compound, symmetry, functional, remark, alloy formation enthalpy from the R-3m parent compounds ZrSe2 and HfSe2 [meV/atom]
HfZrSe4, P2/m, PBE0-1/3, doubtful: it includes the strain energy of another functional's geometry, 0.600